Calculated properties

vacuum-separated HfO₂ (001) slab containing 6 cation planes and constructed from the tetragonal structure (space group P42/nmc), reference cell for hkl: 3.6 × 3.6 × 5.2 Å, adsorbate loading per face: 1 HCl per 25 Å² by r2SCAN+rVV10 (remark: not checked against measurements; the film left that phase as it relaxed, and what it became depends on the search; sensitive to the arrangement of H) => magnitude of the difference between its faces' vacuum levels 0.00 eV